{"formula": "α-quartz germania", "sg": "P3₁21", "case": "N substitutional on O, q = +1, S = 1, approximate C1 symmetry", "xc": "PBEsol on HSE06 geometries", "remark": "a lower, rearranged state exists", "sum of Ge atomic spin populations [electrons]": 0.00, "sum of N atomic spin populations [electrons]": 1.69, "sum of O atomic spin populations [electrons]": 0.32}
{"formula": "zinc-blende SiGe", "sg": "F-43m", "case": "vacancy of Ge next to a vacancy of Si, an ordered alloy, charge +1, spin 1/2, about Cs symmetry", "xc": "HSE06", "sum of Ge atomic spin populations [electrons]": 0.35, "sum of Si atomic spin populations [electrons]": 0.65}
{"formula": "beta-silicon nitride", "sg": "P6₃/m", "case": "defect pair of a Ge substitutional on Si and H in an interstitial position, 0 charge state, S = 1/2, symmetry close to Cs", "xc": "r²SCAN on HSE06 geometries", "remark": "this charge is never the stable one", "sum of Ge atomic spin populations [electrons]": 0.50, "sum of H atomic spin populations [electrons]": 0.00, "sum of N atomic spin populations [electrons]": 0.48, "sum of Si atomic spin populations [electrons]": 0.02}
{"formula": "diamond cubic silicon", "case": "defect pair of a Ge substitutional and a Si self-interstitial, +1 charge state, S = 1/2, symmetry close to Cs", "xc": "HSE06", "remark": "this charge is never the stable one", "sum of Ge atomic spin populations [electrons]": 0.02, "sum of Si atomic spin populations [electrons]": 0.98}
{"formula": "α-quartz silica", "sg": "P3₂21", "case": "defect pair of a Ge substitutional on Si and an O vacancy, charge state -1, total spin 1/2, approximate point group C1", "xc": "r²SCAN on HSE06 geometries", "remark": "a lower, rearranged state exists", "sum of Ge atomic spin populations [electrons]": 0.33, "sum of O atomic spin populations [electrons]": 0.30, "sum of Si atomic spin populations [electrons]": 0.37}